{"compound": "Ac4N2S3", "space_group": "Pnnm", "method": "r2SCAN+rVV10", "calculated minimum direct band gap [eV]": 1.95, "calculated SOC-corrected band gap [eV]": 1.34}